compound	symmetry	method	remark	magnetic moment [μ_B/atom]
Sn₁₂Ge₃IrO₃₁F	Fmm2	DFT-HSE06	-	0.00
boron nitride (BN)	P6₃mc	r2SCAN+D4	-	0.00
Pd₁₃MgCa₂Si₂	I4mm	DFT-r2SCAN	-	0.00
In₂PdO₄	P2₁/c	r2SCAN+rVV10	-	0.00
In2AlP3	Cmc21	DFT-r2SCAN	-	0.00
Ag₅Sr₃	R3̄m	r2SCAN+rVV10	-	0.00
CaSrKNClF	P3m1	DFT-r2SCAN	-	0.00
LiZn2InO4	I4/mmm	DFT-r2SCAN	-	0.00
InZn₂Cl₅	Fd3̄m	r2SCAN+rVV10	-	0.00
In2Ga2O3(AsO4)2	P321	r2SCAN+rVV10	-	0.00
Pd₁₂Cs₇S₁₆	Pmm2	DFT-r2SCAN	the magnetic order is undecided	0.03
In₁₄Hg₆Cu₁₄BPS₃₄	P1	r2SCANh	-	0.00
AcO	Fm3̄m	DFT-r2SCAN	-	0.00
Al₂PI₂Br	I4̄2d	DFT-r2SCAN	-	0.00
Ba₈O₉	P4/mbm	DFT-r2SCAN	-	0.00
Zn₂Mg₅As₂Te₄	P3̄m1	r2SCAN+rVV10	-	0.00
Cu₅LiNa₄O₆F₂	P2₁/m	DFT-r2SCAN	the magnetic order is undecided	0.00
hexagonal divanadium nitride	-	DFT-r2SCAN	-	0.00
Ir₃Rh₂NiTa₂	P4̄m2	DFT-r2SCAN	-	0.00
Tl4In3AlS8	P63/mmc	r2SCAN+rVV10	-	0.00
Sn₂BiLi₃O₈	P4₃2₁2	DFT-r2SCAN	-	0.00
Nb₅Ge₂B	I4/mcm	DFT-r2SCAN	-	0.00
In₁₄Ge₆SeS₂₈	P1̄	DFT-r2SCAN	-	0.00
SbSe₂	Cmc2₁	r2SCAN+rVV10	-	0.00
MoMg₂O₄	P4₁22	r2SCAN+U	-	0.00
niobium triselenide (NbSe₃)	P2₁/m	r2SCAN+rVV10	-	0.00
Hf₅Sc₂RbN₈	P6₃/mmc	DFT-r2SCAN	-	0.00
LiHgZn2BS5	P1	r2SCAN+rVV10	-	0.00
LuGG garnet	-	DFT-r2SCAN	-	0.00
cesium monosilicide (CsSi)	P4₂/nmc	r2SCAN+rVV10	-	0.00
Pt₂Re	P3̄m1	r2SCAN+rVV10	-	0.00
ZnPt₇Y₆	R3̄	DFT-r2SCAN	-	0.00